BaGeSe3 in P2_1/c, No. 14; r²SCAN+rVV10; shortest Ge–Se bond length: 2.32 Å; shortest Ba–Se bond length: 3.23 Å
Zn5Au4Co in P4/mmm, No. 123; DFT-r2SCAN; shortest Co–Zn bond length: 2.56 Å; shortest Au–Zn bond length: 2.71 Å
AlRu2Si in P4/mmm, No. 123; DFT-r2SCAN; shortest Ru–Si bond length: 2.50 Å; shortest Ru–Al bond length: 2.59 Å
AgBa5 in C2/m, No. 12; DFT-r2SCAN; shortest Ba–Ag bond length: 3.39 Å; closest Ba–Ba contact distance: 4.05 Å
GaZn2Ni12Hf in P4/mmm, No. 123; DFT-r2SCAN; closest Ni–Ni contact distance: 2.48 Å; shortest Ni–Ga bond length: 2.49 Å; shortest Ni–Zn bond length: 2.49 Å; shortest Hf–Ni bond length: 2.55 Å
CuSrSbSe3 in P2_1/m, No. 11; r²SCAN+rVV10; shortest Cu–Se bond length: 2.46 Å; shortest Sb–Se bond length: 2.84 Å; shortest Sr–Se bond length: 3.12 Å
AlNb4Sb2 in I4/mcm, No. 140; DFT-r2SCAN; closest Al–Al contact distance: 2.50 Å; shortest Nb–Al bond length: 2.69 Å; shortest Nb–Sb bond length: 2.86 Å
Ta3AsP6O24 in R3, No. 146; DFT-r2SCAN; shortest P–O bond length: 1.49 Å; shortest Ta–O bond length: 1.94 Å; shortest As–O bond length: 2.04 Å
Mg14MnBi in P-6m2; DFT-r2SCAN; closest Mg–Mg contact distance: 3.08 Å; shortest Mg–Mn bond length: 3.08 Å; shortest Mg–Bi bond length: 3.17 Å
GaNi2La2 in P4/mbm, No. 127; DFT-r2SCAN; closest Ni–Ni contact distance: 2.46 Å; shortest La–Ni bond length: 2.83 Å; shortest Ni–Ga bond length: 2.95 Å
Rb2InSnBr5 in Cmc21; r²SCAN+rVV10; shortest Sn–Br bond length: 2.91 Å; shortest In–Br bond length: 3.00 Å; shortest Rb–Br bond length: 3.49 Å
Am2FeCoO6 in P2_1/c, No. 14; r²SCAN+U; shortest Co–O bond length: 1.93 Å; shortest Fe–O bond length: 1.99 Å; shortest Am–O bond length: 2.34 Å
Ni3CoLa2Ge4 in P-4m2, No. 115; DFT-r2SCAN; shortest Ni–Ge bond length: 2.41 Å; shortest Co–Ge bond length: 2.42 Å; shortest La–Ge bond length: 3.20 Å
Co12TbB6 in R-3m, No. 166; DFT-r2SCAN; shortest Co–B bond length: 2.01 Å; shortest Tb–B bond length: 3.00 Å
Ra2CuP2O8 in C2/m, No. 12; DFT-r2SCAN; shortest P–O bond length: 1.52 Å; shortest Cu–O bond length: 1.95 Å; shortest Ra–O bond length: 2.71 Å
Mn3V5 in P4/mmm, No. 123; DFT-r2SCAN; shortest V–Mn bond length: 2.52 Å
Al4FeSc2Ge2 in I4/mmm, No. 139; DFT-r2SCAN; shortest Fe–Al bond length: 2.40 Å; shortest Sc–Ge bond length: 2.77 Å
AlRh9V2 in P4/mmm, No. 123; DFT-r2SCAN; shortest V–Rh bond length: 2.59 Å; closest Rh–Rh contact distance: 2.65 Å; shortest Rh–Al bond length: 2.67 Å
Cr2Y2Ge2C in C2/m, No. 12; DFT-r2SCAN; shortest Cr–C bond length: 1.91 Å; shortest Cr–Ge bond length: 2.52 Å; shortest Y–C bond length: 2.62 Å
TlIr(SO4)2 in P-3; DFT-r2SCAN; shortest S–O bond length: 1.46 Å; shortest Ir–O bond length: 2.04 Å; shortest Tl–O bond length: 2.95 Å
Ga2Au2ScLa in P-3m1, No. 164; DFT-r2SCAN; shortest Au–Ga bond length: 2.58 Å; shortest Sc–Au bond length: 2.97 Å; shortest La–Ga bond length: 3.37 Å
In6AuSr2 in P-3m1, No. 164; DFT-r2SCAN; shortest Au–In bond length: 2.87 Å; shortest Sr–In bond length: 3.49 Å
IrCoYSi2 in I-4m2, No. 119; DFT-r2SCAN; shortest Co–Si bond length: 2.34 Å; shortest Ir–Si bond length: 2.34 Å; shortest Y–Si bond length: 3.06 Å
Mo3Np2Si4 in P2_1/c, No. 14; DFT-r2SCAN; closest Si–Si contact distance: 2.50 Å; shortest Mo–Si bond length: 2.54 Å; shortest Np–Si bond length: 2.84 Å
RuY3Ba in P6_3/mmc, No. 194; DFT-r2SCAN; shortest Y–Ru bond length: 2.73 Å; shortest Ba–Y bond length: 3.91 Å
AlInCa2Se5 in Cmc2_1, No. 36; r²SCAN+rVV10; shortest Al–Se bond length: 2.33 Å; shortest In–Se bond length: 2.64 Å; shortest Ca–Se bond length: 2.95 Å
ZrPa3Li3Se8 in R-3m, No. 166; DFT-r2SCAN; shortest Zr–Se bond length: 2.76 Å; shortest Li–Se bond length: 2.78 Å; shortest Pa–Se bond length: 2.89 Å
V2O3F in Amm2, No. 38; r²SCAN+U; shortest V–O bond length: 1.73 Å; shortest V–F bond length: 1.99 Å
Ga6Cu5Ca3 in Pmmn, No. 59; DFT-r2SCAN; shortest Cu–Ga bond length: 2.49 Å; shortest Ca–Cu bond length: 2.93 Å
ZrPd2Sb in P6_3/mmc, No. 194; DFT-r2SCAN; shortest Pd–Sb bond length: 2.70 Å; shortest Pd–Zr bond length: 2.91 Å
Al2Fe7Sc3 in R-3m, No. 166; DFT-r2SCAN; closest Fe–Fe contact distance: 2.45 Å; shortest Fe–Al bond length: 2.49 Å; shortest Sc–Fe bond length: 2.86 Å; shortest Sc–Al bond length: 2.90 Å
C14H12O2S2 in P-1, No. 2; r²SCAN+rVV10; shortest C–H bond length: 1.08 Å; closest C–C contact distance: 1.39 Å; shortest O–S bond length: 1.49 Å